crystal, space group, system, theory, result
W7N, Amm2, -, DFT-r2SCAN, net moment 0.00 μB per atom
cubic MgBiBa2O6, Fm-3m, -, DFT-r2SCAN, density 6.90 g/cm³; energy above competing phases 69 meV/atom; cohesive energy 4.69 eV/atom; states at Fermi level 0.55 per eV per atom
tetragonal ZnCu2Br4, I-42m, -, r2SCAN+rVV10, bulk modulus 29 GPa
tetragonal Sn2GeSi, I-42d, -, Boltzmann equation in the hybrid HSE06, "share of the lattice thermal conductivity that is tunnelling between modes at 300 K by the Boltzmann equation in HSE06 0.37 %; ratio of the best direction's lattice thermal conductivity to the worst's at 300 K by the Boltzmann equation in HSE06 1.05; lattice thermal conductivity in its worst direction at 300 K by the Boltzmann equation in HSE06 59.80 W/(m K); mean width of the phonons, as a share of their frequency, at 300 K by the Boltzmann equation in HSE06 0.36 %; mean lattice thermal conductivity in HSE06 at 300 K 61.9 W/(m K)"
behierite (tantalum borate), -, -, "a learned potential, quasi-harmonic to first order, on a structure that the potential relaxed and DFT didn't", thermal expansion along c at 300 K by a learned potential 2.6 10⁻⁶/K
trigonal Y3CNS, P3m1, -, DFT-HSE06, net moment 0.00 μB per atom
cubic InLu3O6, Ia-3, -, DFT-r2SCAN, net moment 0.00 μB per atom
triclinic NiCsO2, P1, -, r2SCAN+U, volume 21.2 Å³ per atom
MgBe2O3, Cmc21, -, DFT-HSE06, theoretical band gap 7.25 eV
Zn2InPSe2, R3m, -, r2SCAN+rVV10, energy of formation -0.65 eV per atom
BaCdSiS4, Ama2, -, DFT-PBEsol, theoretical band gap 2.98 eV
tetragonal Fe5W4B6, P4/mbm, -, DFT-r2SCAN, largest atomic moment 2.62 μB; magnetisation 0.60 T; size of the spin polarisation at Fermi level 12 %; lead of parallel spins over the best other order -28 meV per magnetic atom
hexagonal CuMn2Re7, P-6m2, -, DFT-r2SCAN, density 16.99 g/cm³; energy above competing phases 74 meV/atom; cohesive energy 6.28 eV/atom; states at Fermi level 0.73 per eV per atom
B2 TiOs, Pm-3m, spin-orbit: if heavy, "the Boltzmann equation for a metal (on r2SCAN's electron-phonon coupling, with PBEsol's spin-orbit correction)", "phonon-limited resistivity at 300 K in r2SCAN, with any correction for spin-orbit coupling 5.17 μΩ cm; phonon-limited resistivity at 300 K along the best direction in r2SCAN, with any correction for spin-orbit coupling 5.17 μΩ cm; ratio of the highest to the lowest resistivity by direction in r2SCAN, with any correction for spin-orbit coupling 1.00; mean free path of electrons at 300 K in r2SCAN, with any correction for spin-orbit coupling 54.1 nm; Drude lifetime of the electrons at 300 K 62.6 fs; resistivity at 300 K of a square wire 8 nm wide in r2SCAN, with any correction for spin-orbit coupling 36.6 μΩ cm"
MoTe2, R3m, "gap: HSE06, wavelength: 2000, thickness: 500", DFT-r2SCAN, theoretical Kane energy of the transition across the least direct gap 1.50 eV
Heusler SnNi2Mg, -, -, DFT-r2SCAN, density 7.58 g/cm³; cohesive energy 3.80 eV/atom; states at Fermi level 0.479 per eV per atom
(NO)(BF3)(B2F7), P1, -, r2SCAN+rVV10, bulk modulus 15 GPa
rhombohedral Bi2SbTe (10-14) surface, R-3m, -, r2SCAN+rVV10, work function 4.26 eV
orthorhombic yttrium tungstate, Pbcn, -, DFT-HSE06, theoretical least direct gap 6.23 eV; theoretical band gap with spin-orbit coupling 6.16 eV
tetragonal AlScTeO6, P42nm, -, DFT-r2SCAN, bulk modulus 206 GPa
monoclinic CoCaSrN2, C2/m, -, DFT-r2SCAN, volume 17.1 Å³ per atom
tetragonal lanthanum oxytelluride, I4/mmm, -, r2SCANh, theoretical least direct gap 3.19 eV; density 6.48 g/cm³; energy above competing phases -224 meV/atom
α-lead orthovanadate, -, -, a switching path (energies and Berry phases in r2SCAN+U), ideal switching field 8.4 MV/cm
trigonal V3Ta14TiC9, P3, -, DFT-r2SCAN, bulk modulus 257 GPa
Pt3Zn2Ga, Pmmm, spin-orbit: if heavy, "Ziman's formula (on r2SCAN's electron-phonon coupling, with PBEsol's spin-orbit correction)", "rise of the phonon-limited resistivity with temperature at 300 K in r2SCAN, with any correction for spin-orbit coupling 0.344 % per K"
Cu4MgNb2Te8, I-4m2, "temperature: 600, carriers: holes, doping: 19", DFT-r2SCAN, mobility of holes at 600 K by AMSET along the second-best axis 42 cm²/(V s); share of polar phonons in the pure crystal's scattering of holes at 600 K 91 %; rate at which polar phonons scatter holes in the pure crystal at 600 K 61.6 per ps; mobility with 10¹⁹ holes per cm³ at 600 K by AMSET 19 cm²/(V s); conductivity with 10¹⁹ holes per cm³ at 600 K by AMSET 31 S/cm; peak power factor with holes at 600 K by AMSET along the best axis 24.4 μW/(cm K²)
cubic Pd3Pb2O9, I23, -, DFT-r2SCAN, bulk modulus 64 GPa
tetragonal silicon diselenide, I-42d, -, "HSE06, on the structure from r2SCAN+rVV10, of the electrons alone, at long wavelengths", birefringence in HSE06 0.019; refractive index in HSE06 2.410
tetragonal BeCu2SiSe4, I-4, -, DFT-r2SCAN, net moment 0.00 μB per atom
Pb3SeS2, I4/mmm, -, DFT-r2SCAN, volume 27.6 Å³ per atom
Cs2Au2Cd, Immm, -, r2SCAN+rVV10, density 7.83 g/cm³; energy above competing phases 55 meV/atom; cohesive energy 2.31 eV/atom; states at Fermi level 0.51 per eV per atom
rhombohedral Bi2Sn2Ca7, R-3m, -, DFT-r2SCAN, shear modulus 18 GPa; Young's modulus 45 GPa